At the GW (G0W0 from r2SCAN) level, In2ScAsS3 (Cm) shows a computed E_g of 1.94 eV. At the PBEsol level, GeSiO4 (P222_1) shows a computed E_g of 4.50 eV. According to HSE06+D3(BJ), Hf2Sn3S4Se6 (P3m1) has a computed direct band gap of 1.652 eV and a directional harmonic mean hole mass ⟨1/m_h*⟩⁻¹ of 0.293 m0. According to SOGGA, HfCu3S4 (P-43m) has a volume per atom of 20.0 Å³ per atom. At the HSE06 level, RuPdNi2Si2 (P4mm) shows an electronic density of states near the Fermi level (within about 0.2 eV) of 0.205 states/eV per atom, a G_VRH of 71.38 GPa, an E_Hill of 194.3 GPa, a C11 of 264.6 GPa, a C12 of 228.8 GPa and a C13 of 187.1 GPa. According to r2SCAN+D3(BJ), HfPt2Se5Te (P3m1) (-0.8% equibiaxial strain in (0001)) has a lowest q = 0 optical phonon frequency ν_opt (minus sign if imaginary) of 19.41 cm-1. According to SCAN, Cd2Hg2SSeTe2 (Amm2) (remark: doubtful: it includes the strain energy of another functional's geometry) has an enthalpy of mixing ΔH_mix from the Amm2 end members Hg4SSeTe2 and Cd4SSeTe2 of 5.472 meV per atom. At the r2SCAN level, spinel MgV2O4 (uniaxial strain ∥ [001]: -1.6%) (remark: not the ground state; doubtful: the result may have an error that comes from the set-up or the analysis) shows a lowest q = 0 optical phonon frequency ν_opt (minus sign if imaginary) of -1403 cm-1. At the PBEsol level, CsInCl3 (Fm-3m) shows a volume per atom of 32.2 Å³ per atom. According to r2SCAN, Sr6SeTe3S2 (C2) (remark: doubtful: it includes the strain energy of another functional's geometry) has an E_form of -2.18 eV atom⁻¹. According to rev-vdW-DF2, BaPdCuGa (R3m) (+3% biaxial strain in the (0001) plane, other dimensions held) has an electronic density of states near the Fermi level (within about 0.2 eV) of 0.605 states/eV per atom, an average v_F of 5.132 10⁵ m/s, a ΔE vs. the undeformed cell of 19.72 meV per atom and a direction-averaged in-plane stress σ_ip (positive for tension) of 4.211 GPa. At the HSE06 level, Cs2SCl4Br2 (I4/mmm) shows a volume per atom of 33.3 Å³ per atom.